O-precovered Ru(0001) (0.25 ML, hcp sites, 2×2), surface Ru atom (bonded to H and 9 Ru, and to Si of the adsorbate; 1.2 Å below the adsorbate-free surface's top heavy atom) beside intact adsorbed SiH2(NEt2)2, adsorbate coverage of 0.57 per nm² by PBEsol ΔSCF on r2SCAN+rVV10 geometries (remark: its lab check passed, but had no case like this; partly dissociated, with a bond stretched by over 18%; at best metastable, as a reacted form is lower; a bond of the surface opens) → core-level Ru 3d5/2 binding energy (from the Fermi level, calibrated to one measured line) 279.78 eV, core-level Ru 3d5/2 binding-energy shift (relative to the substrate's own line) -0.22 eV